Calculated properties

compound  space group  theory  result
Ag2CrO5  C2/m  r2SCAN  volume 15.6 Å^3/atom
orthorhombic VBaKO4  Pnma  r2SCAN  E_f -2.88 eV/atom